Simulation summary

Q: What does r2SCAN meta-GGA give for N_O-Cl_O in monoclinic zirconium oxide (defect charge 0, O sites with CN = 3 (host O–Zr 2.05–2.16 Å) and CN = 4 (host O–Zr 2.15–2.27 Å)) (remark: such values missed their lab check)?
A: The initial-state O 1s core-level binding energy shift relative to the pristine crystal for an atom 2.2 Å from the defect center is 0.00 eV, the initial-state O 1s core-level binding energy shift relative to the pristine crystal for an atom 3.1 Å from the defect center is -0.20 eV, the initial-state O 1s core-level binding energy shift relative to the pristine crystal for an atom 3.6 Å from the defect center is -0.05 eV, the initial-state ΔE_B(O 1s), defective minus perfect crystal, for a single atom 3.7 Å from the defect centre (lower signed value of 2 site types there) is -0.11 eV, the initial-state O 1s core-level binding energy shift relative to the pristine crystal for an atom 3.7 Å from the defect center (higher value of 2 inequivalent site types at that distance) is 0.10 eV and the O 1s BE shift vs. the defect-free crystal in the initial-state approximation (single atom 3.9 Å from the defect centre, 3rd highest in value of 3 environments at this distance) is -0.13 eV.

Q: What does r2SCAN meta-GGA give for V_Al-Ga_Al in α-aluminium oxide (R-3c) (in the q = -3 charge state) (remark: such values missed their lab check)?
A: The initial-state O 1s core-level binding energy shift relative to the pristine crystal for an atom 4.3 Å from the defect center is -2.15 eV, the initial-state ΔE_B(O 1s), defective minus perfect crystal, for a single atom 4.5 Å from the defect centre (lower signed value of 2 site types there) is -2.14 eV and the initial-state O 1s core-level binding energy shift relative to the pristine crystal for an atom 4.5 Å from the defect center (higher value of 2 inequivalent site types at that distance) is -0.85 eV.

Task: estimate the r2SCAN meta-GGA result for V_O-N_O in IGZO (P2/m) (ordered rows of gallium and zinc, defect charge +1, at the oxygen position 1.88 to 2.15 Å from 2 Ga and 1.97 Å from 2 Zn) (remark: such values missed their lab check).
Answer: initial-state O 1s BE shift vs. the perfect crystal (avg. of 2 atoms, 2.6 Å from defect center) 0.92 eV, initial-state O 1s core-level binding energy shift relative to the pristine crystal for an atom 2.8 Å from the defect center 0.03 eV, initial-state O 1s core-level binding energy shift relative to the pristine crystal for an atom 2.9 Å from the defect center 0.06 eV, initial-state O 1s core-level binding energy shift relative to the pristine crystal for an atom 3.1 Å from the defect center 0.61 eV, initial-state O 1s core-level binding energy shift relative to the pristine crystal for an atom 3.5 Å from the defect center 0.54 eV and initial-state O 1s BE shift vs. the perfect crystal (avg. of 2 atoms, 3.9 Å from defect center) 0.60 eV

Q: What does r2SCAN meta-GGA give for the point defect As_O in monoclinic gallia (net charge +1, at the O lattice position having 3 Ga atoms 1.84 to 1.94 Å away) (remark: such values missed their lab check)?
A: The initial-state O 1s core-level binding energy shift relative to the pristine crystal for an atom 1.9 Å from the defect center is 2.30 eV, the initial-state O 1s BE shift vs. the perfect crystal (avg. of 2 atoms, 2.8 Å from defect center) is 0.01 eV, the initial-state O 1s BE shift vs. the perfect crystal (avg. of 2 atoms, 3.0 Å from defect center) is 0.35 eV, the initial-state O 1s BE shift vs. the perfect crystal (avg. of 2 atoms, 3.1 Å from defect center) is 0.53 eV, the mean O 1s BE shift vs. defect-free bulk in the initial-state approximation (2 atoms 3.2 Å from the defect centre, lower-valued of 2 groups at this distance) is 0.17 eV and the initial-state O 1s core-level binding energy shift relative to the pristine crystal for an atom 3.2 Å from the defect center (higher value of 2 inequivalent site types at that distance) is 0.73 eV.

Q: What does r2SCAN meta-GGA give for V_Si-Zr_Si in alpha-quartz silicon dioxide (in the q = 0 charge state) (remark: such values missed their lab check)?
A: The initial-state O 1s core-level binding energy shift relative to the pristine crystal for an atom 1.1 Å from the defect center is 5.04 eV, the initial-state O 1s core-level binding energy shift relative to the pristine crystal for an atom 1.6 Å from the defect center is 2.51 eV, the initial-state O 1s core-level binding energy shift relative to the pristine crystal for an atom 1.8 Å from the defect center is 2.37 eV, the initial-state O 1s core-level binding energy shift relative to the pristine crystal for an atom 1.9 Å from the defect center is -1.26 eV, the initial-state O 1s core-level binding energy shift relative to the pristine crystal for an atom 3.0 Å from the defect center is -1.06 eV and the initial-state ΔE_B(O 1s), defective minus perfect crystal, for a single atom 3.1 Å from the defect centre (lower signed value of 2 site types there) is -0.66 eV.

Q: What does r2SCAN meta-GGA give for interstitial O in monoclinic HfO2 (P21/c) (charge -2) (remark: such values missed their lab check)?
A: The initial-state O 1s core-level binding energy shift relative to the pristine crystal for an atom 2.7 Å from the defect center is -0.32 eV, the initial-state O 1s core-level binding energy shift relative to the pristine crystal for an atom 2.9 Å from the defect center is -0.34 eV, the initial-state O 1s core-level binding energy shift relative to the pristine crystal for an atom 3.0 Å from the defect center is -0.42 eV, the initial-state O 1s core-level binding energy shift relative to the pristine crystal for an atom 3.1 Å from the defect center is -0.31 eV, the initial-state O 1s core-level binding energy shift relative to the pristine crystal for an atom 4.1 Å from the defect center is -0.54 eV and the initial-state O 1s core-level binding energy shift relative to the pristine crystal for an atom 4.5 Å from the defect center is -0.67 eV.

Task: estimate the r2SCAN meta-GGA result for the point defect V_O in ordered Hf0.5Zr0.5O2 (Pc) (polar orthorhombic phase, alternating Hf/Zr (001) layers, charge state -2, O site coordinated by 2 Hf (2.13–2.25 Å) and 2 Zr (2.13–2.26 Å)) (remark: such values missed their lab check).
Answer: initial-state O 1s core-level binding energy shift relative to the pristine crystal for an atom 2.4 Å from the defect center -0.25 eV, initial-state O 1s core-level binding energy shift relative to the pristine crystal for an atom 2.5 Å from the defect center -0.09 eV, initial-state O 1s core-level binding energy shift relative to the pristine crystal for an atom 2.6 Å from the defect center -0.25 eV, initial-state ΔE_B(O 1s), defective minus perfect crystal, for a single atom 2.7 Å from the defect centre (lower signed value of 2 site types there) -0.36 eV, initial-state O 1s core-level binding energy shift relative to the pristine crystal for an atom 2.7 Å from the defect center (higher value of 2 inequivalent site types at that distance) -0.21 eV and initial-state O 1s core-level binding energy shift relative to the pristine crystal for an atom 2.8 Å from the defect center -0.30 eV

Task: estimate the r2SCAN meta-GGA result for H_i-C_O in bixbyite indium sesquioxide (in the q = +1 charge state) (remark: such values missed their lab check).
Answer: initial-state O 1s core-level binding energy shift relative to the pristine crystal for an atom 2.0 Å from the defect center 1.12 eV, O 1s BE shift vs. the defect-free crystal in the initial-state approximation (single atom 3.0 Å from the defect centre, 3rd highest in value of 3 environments at this distance) 0.25 eV, initial-state ΔE_B(O 1s) w.r.t. perfect crystal (one atom at r = 3.0 Å from defect center, 2nd highest value of 3 site types at this r) 0.33 eV, O 1s binding energy shift from the defect-free crystal in the initial-state approximation, for one atom 3.0 Å from the defect centre (highest value of 3 site types at this distance) 0.71 eV, initial-state O 1s core-level binding energy shift relative to the pristine crystal for an atom 3.1 Å from the defect center 0.67 eV and initial-state O 1s BE shift vs. the perfect crystal (avg. of 2 atoms, 3.3 Å from defect center) 0.33 eV

Q: What does r2SCAN meta-GGA give for the point defect Zr_La in A-type lanthanum(III) oxide (in the q = +1 charge state) (remark: such values missed their lab check)?
A: The mean O 1s BE shift vs. defect-free bulk in the initial-state approximation (2 atoms 2.1 Å from the defect centre, lower-valued of 2 groups at this distance) is 0.21 eV, the initial-state O 1s core-level binding energy shift relative to the pristine crystal for an atom 2.1 Å from the defect center (higher value of 2 inequivalent site types at that distance) is 0.42 eV, the initial-state O 1s BE shift vs. the perfect crystal (avg. of 3 atoms, 2.2 Å from defect center) is 0.24 eV and the initial-state O 1s core-level binding energy shift relative to the pristine crystal for an atom 3.2 Å from the defect center is -0.03 eV.